Simulation summary

compound; case; functional; remark; result
InGaZnO4 in a low-density amorphous state at 5.24 g/cm³; "O atom (of a hydroxyl; neighbours Ga at 1.89 Å (which has 4 O), Zn at 2.02 Å (4 O); H at 0.973 Å; 0.97 Å from the defect) at interstitial H (charge +1; as a hydroxyl; nearest metals Ga at 2.4 Å, Zn at 2.5 Å, Ga at 2.7 Å, Ga at 3.4 Å and Zn at 3.5 Å)"; r²SCAN; "not checked against measurements; a learned potential made the glass; without the cell's charged background, about 0.2 eV higher per unit of positive charge; with the core hole its sign may differ"; "initial-state oxygen 1s core-electron binding energy minus its mean value in the film without defects 0.44 eV; O 1s binding energy shift without final-state effects, relative to the same atom in the absence of the defect 0.73 eV"
α-cristobalite SiO2(101) slab with single (Q3) silanols at a coverage of 4.9 nm⁻²; "C atom (in CHCl2HfO2; bonded to H and 2 O) of the adsorbed product of the step O-HfCl3* + HCOOH → O-HfCl2(O2CH)* + HCl (earlier: HfCl4 binds at O-H and loses Cl as HCl), coverage 0.61 per nm²"; r²SCAN+rVV10; the product may have lower forms; "carbon–hydrogen bond length 1.10 Å; smallest bonded C–O distance 1.25 Å; length of the longest carbon–oxygen bond 1.28 Å; height along the surface normal, measured from the adsorbate-free slab's topmost heavy atom 2.1 Å"